WCu2O4 (P2/c, No. 13) by r2SCAN+rVV10 → density 7.33 g/cm³, energy above competing phases 47 meV/atom, cohesive energy 5.53 eV/atom
CdMg3Ca2As4 (P3m1, No. 156) by hybrid DFT (HSE06) → calculated least direct gap 1.82 eV
MoFeB (Pnma) by DFT (r2SCAN) → density 8.57 g/cm³, cohesive energy 5.83 eV/atom, states at Fermi level 0.58 per eV per atom
GaWCo2 (Fm-3m, No. 225) by DFT (r2SCAN) → net moment 0.74 μB per atom
ZnCrF5 (C2/c) by r2SCAN+U → volume 12.1 Å³ per atom
Ba2ZnB6O12 (P-1) by G0W0 with the Bethe-Salpeter equation (from r2SCAN) (remark: estimated for the indirect exciton, with the direct one at 6.92 eV) → calculated optical gap by G0W0 and the Bethe-Salpeter equation 6.60 eV
TaGaF6 (Fm-3m, No. 225) by PBE0 → calculated band gap 6.46 eV
Mn3Na2K3F12 (Pmm2, No. 25) by r2SCAN+U → volume 14.3 Å³ per atom
MoSbCl8 (P2, No. 3) by r2SCAN+U+rVV10 → energy of formation -0.95 eV per atom
CoLiSeCl (P4/nmm, No. 129) by r2SCAN+rVV10 → net moment 0.00 μB per atom
MoTiCl6 (C2, No. 5) by r2SCAN+U+rVV10 → volume 24.4 Å³ per atom
Fe2TiSi (Fm-3m) by DFT (r2SCAN) → net moment 0.00 μB per atom
cubic CaKF3 by hybrid DFT (HSE06) → calculated least direct gap 8.48 eV [experimental value: CaKF3 (Pnma): band gap = 10.86 eV]
CrScF5 (C2/c, No. 15), bands: r2scan by constrained RPA (on r2SCAN's bands without spin) → repulsion U in the frontier d bands by constrained RPA 6.7 eV, Hund's coupling J in the frontier d bands by constrained RPA 0.51 eV, ratio U/W of the frontier d bands by constrained RPA 3.90
SrP (P-62m, No. 189) by HSEsol → calculated least direct gap 1.75 eV, density 3.57 g/cm³, energy above competing phases -27 meV/atom
LiCaSb (P63mc) by hybrid DFT (HSE06) → calculated band gap 0.95 eV